r2SCAN+rVV10 run on HgTi2Si2N5 (No. 166) finished: net magnetic moment μ = 0.00 μB/atom
G0W0 with spin-orbit coupling run on SrBr2F (No. 139) finished: theoretical band gap = 5.00 eV
GGA-PBE run on intermetallic LiThCu4 (No. 216), wavelength: 633, thickness: 10 finished: mean absorption cross section per unit volume of a small sphere in water at wavelengths from 700 to 1350 nm = 4.5 μm² per μm³, ⟨ε_2^inter⟩ (λ = 800–2500 nm) = 48.5
r2SCAN+rVV10 run on NbOBrCl (No. 5) finished: theoretical band gap = 1.10 eV
r²SCAN run on intermetallic IrGa3 (No. 136) finished: D_calc = 9.49 g/cm3, energy relative to competing phases = 31 meV per atom, cohesive energy per atom = 4.29 eV per atom
isotropic Eliashberg theory in PBEsol run on barium ruthenium phosphide (BaRu2P2) (No. 139) finished: isotropic Eliashberg T_c = 0.0 K
r2SCAN+U run on zinc nickel fluoride (ZnNiF6) (No. 148) finished: D_calc = 4.47 g/cm3, energy relative to competing phases = -61 meV per atom
r²SCAN run on titanium gallium antimonide (Ti2GaSb3) (No. 115) finished: D_calc = 7.24 g/cm3, energy relative to competing phases = 40 meV per atom, cohesive energy per atom = 3.72 eV per atom, density of states at the Fermi level = 0.42 per eV per atom